Computed values

Task: estimate the DD-PBE0 on HSE06 geometries result for Hg replacing Ga (Hg_Ga) in hexagonal GaN (charge 0, spin 1/2, about Cs symmetry, nucleus: Ga with 4 N at 1.94 to 1.95 Å, 3.51 Å from the atom with the most spin) (remark: the isotropic part lacks core polarization).
Answer: A_iso(⁶⁹Ga) -11.9 MHz and dipolar hyperfine coupling T(⁶⁹Ga) (A∥ = A_iso + 2T) 0.37 MHz